Calculated properties

| compound | space group | method | electrons per atom (filled shells, Cu 3d) | band centre from the Fermi level (filled shells, Cu 3d) [eV] | electrons per atom (filled shells, Zn 3d) | band centre from the Fermi level (filled shells, Zn 3d) [eV] |
|---|---|---|---|---|---|---|
| Cu1 Mg17 Zn11 | Cm, No. 8 | DFT-r2SCAN | 9.8 | -3.32 | 10 | -7.68 |